According to r2SCAN+rVV10, from the elastic constants, Al6Sb4Te3 (space group Imm2, No. 44) has a polycrystalline longitudinal sound velocity of 3.91 km s⁻¹, a transverse elastic wave velocity vt of the polycrystalline material of 2.25 km s⁻¹ and a Debye temperature (TD) derived from the elastic tensor of 231 K.